Computed values

CoPd2Cu (R-3m) was studied in r2SCAN, where its ω_p equals 6.40 eV, its rms Fermi velocity ⟨v_F²⟩^(1/2) equals 4.85 ×10⁵ m/s, its ρ_0λ product equals 7.42 ×10⁻¹⁶ Ω m², its ħω_p,min equals 5.63 eV, its maximum plasma frequency equals 6.76 eV and its resistivity–mean free path product along the best axis equals 6.32 ×10⁻¹⁶ Ω m².

intermetallic Li₂PtAu₅ (#139) was studied in r2SCAN, where its ω_p equals 6.05 eV, its rms Fermi velocity ⟨v_F²⟩^(1/2) equals 9.96 ×10⁵ m/s, its ρ_0λ product equals 14.4 ×10⁻¹⁶ Ω m², its ħω_p,min equals 6.01 eV, its maximum plasma frequency equals 6.12 eV and its resistivity–mean free path product along the best axis equals 14.4 ×10⁻¹⁶ Ω m².